Simulation summary

Task: estimate the DFT-HSE06 result for C22H12N6NiS4 (P-1).
Answer: size of the largest magnetic moment inside any nickel atomic sphere 0.39 Bohr magnetons

Q: What does DFT-HSE06 give for RaN2 (C2/c)?
A: The size of the largest magnetic moment inside any nitrogen atomic sphere is 0.26 Bohr magnetons.

Q: What does DFT-HSE06 give for TiNb2S4 (C2/m)?
A: The size of the largest magnetic moment inside any titanium atomic sphere is 0.79 Bohr magnetons.

Q: What does DFT-HSE06 give for SrMoSbO6 (P-31c)?
A: The size of the largest magnetic moment inside any molybdenum atomic sphere is 0.54 Bohr magnetons.

Q: What does DFT-HSE06 give for CsFeScF6 (C2)?
A: The size of the largest magnetic moment inside any iron atomic sphere is 3.50 Bohr magnetons.

Task: estimate the DFT-HSE06 result for Rb3NaPd2As2 (Pm).
Answer: size of the largest magnetic moment inside any arsenic atomic sphere 0.14 Bohr magnetons and size of the largest magnetic moment inside any palladium atomic sphere 0.13 Bohr magnetons

Q: What does DFT-HSE06 give for FeI2Br (Imm2)?
A: The size of the largest magnetic moment inside any iron atomic sphere is 3.84 Bohr magnetons, the size of the largest magnetic moment inside any iodine atomic sphere is 0.20 Bohr magnetons and the size of the largest magnetic moment inside any bromine atomic sphere is 0.18 Bohr magnetons.

Q: What does DFT-HSE06 give for CaBiGa2O6 (R3)?
A: The size of the largest magnetic moment inside any oxygen atomic sphere is 0.20 Bohr magnetons and the size of the largest magnetic moment inside any bismuth atomic sphere is 0.11 Bohr magnetons.

Task: estimate the DFT-HSE06 result for Sr2CoIrO6 (P-1).
Answer: size of the largest magnetic moment inside any cobalt atomic sphere 2.66 Bohr magnetons, size of the largest magnetic moment inside any iridium atomic sphere 1.23 Bohr magnetons and size of the largest magnetic moment inside any oxygen atomic sphere 0.21 Bohr magnetons

Q: What does DFT-HSE06 give for Tl2NiCo3F12 (C2/m)?
A: The size of the largest magnetic moment inside any cobalt atomic sphere is 3.19 Bohr magnetons, the size of the largest magnetic moment inside any nickel atomic sphere is 1.74 Bohr magnetons and the size of the largest magnetic moment inside any fluorine atomic sphere is 0.14 Bohr magnetons.

Q: What does DFT-HSE06 give for Ba2TmCu3O6 (P4/mmm) (remark: 4f moments left out)?
A: The size of the largest magnetic moment inside any copper atomic sphere is 0.67 Bohr magnetons.

Task: estimate the DFT-HSE06 result for PaTiI6 (P-31m).
Answer: size of the largest magnetic moment inside any titanium atomic sphere 1.57 Bohr magnetons and size of the largest magnetic moment inside any protactinium atomic sphere 1.07 Bohr magnetons

Q: What does DFT-HSE06 give for Ca3MgFe2(CO3)6 (P-1)?
A: The size of the largest magnetic moment inside any iron atomic sphere is 3.50 Bohr magnetons.

Q: What does DFT-HSE06 give for LaNiPoO6 (C2)?
A: The size of the largest magnetic moment inside any nickel atomic sphere is 0.89 Bohr magnetons.

Q: What does DFT-HSE06 give for Rb2MnGeI6 (P1)?
A: The size of the largest magnetic moment inside any manganese atomic sphere is 4.48 Bohr magnetons.

Task: estimate the DFT-HSE06 result for Li2NiH5 (Cmcm).
Answer: size of the largest magnetic moment inside any nickel atomic sphere 0.35 Bohr magnetons